First-principles data

1. BiSc6S4 (space group Cmcm): r²SCAN 6s orbital population per Bi atom (occupied states) 1.6, Bi 6s-band center vs. EF (occupied states) -11.76 eV, 6p orbital population per Bi atom (occupied states) 4.0, Bi 6p-band center vs. EF (occupied states) -3.28 eV, 3d orbital population per Sc atom (occupied states) 2.0, Sc 3d-band center vs. EF (occupied states) -2.85 eV
2. intermetallic Mg5Hf (space group P4/mmm): r²SCAN 5d orbital population per Hf atom (occupied states) 3.6, Hf 5d-band center vs. EF (occupied states) -1.21 eV
3. Mg4IrBi (space group C2/c): r²SCAN 5d orbital population per Ir atom (occupied states) 8.8, Ir 5d-band center vs. EF (occupied states) -2.34 eV, 6s orbital population per Bi atom (occupied states) 1.9, Bi 6s-band center vs. EF (occupied states) -11.26 eV, 6p orbital population per Bi atom (occupied states) 4.8, Bi 6p-band center vs. EF (occupied states) -2.73 eV
4. BiPd2O4 (space group P-1): r²SCAN 2p orbital population per O atom (occupied states) 4.9, O 2p-band center vs. EF (occupied states) -4.82 eV
5. potassium chromium oxide K2Cr2O7 (space group C2/c): r²SCAN 3p orbital population per K atom (occupied states) 6.0, K 3p-band center vs. VBM (occupied states) -10.57 eV, 3d orbital population per Cr atom (occupied states) 3.9, Cr 3d-band center vs. VBM (occupied states) -3.38 eV, 2p orbital population per O atom (occupied states) 4.7, O 2p-band center vs. VBM (occupied states) -1.86 eV
6. intermetallic Sc6CoBi2 (space group P-62m): r²SCAN 3d orbital population per Sc atom (occupied states) 1.9, Sc 3d-band center vs. EF (occupied states) -1.48 eV, 3d orbital population per Co atom (occupied states) 7.9, Co 3d-band center vs. EF (occupied states) -1.91 eV, 6s orbital population per Bi atom (occupied states) 1.7, Bi 6s-band center vs. EF (occupied states) -11.58 eV
7. NbAgGa2 (space group P4/mmm): r²SCAN 4d orbital population per Nb atom (occupied states) 4.6, Nb 4d-band center vs. EF (occupied states) -2.39 eV, 4d orbital population per Ag atom (occupied states) 9.7, Ag 4d-band center vs. EF (occupied states) -5.70 eV, 4s orbital population per Ga atom (occupied states) 1.1, Ga 4s-band center vs. EF (occupied states) -7.16 eV
8. vanadium ruthenium germanide V2Ru5Ge (space group Pbam): r²SCAN 3d orbital population per V atom (occupied states) 3.7, V 3d-band center vs. EF (occupied states) -2.54 eV, 4d orbital population per Ru atom (occupied states) 7.3, Ru 4d-band center vs. EF (occupied states) -2.94 eV, 4s orbital population per Ge atom (occupied states) 1.3, Ge 4s-band center vs. EF (occupied states) -10.12 eV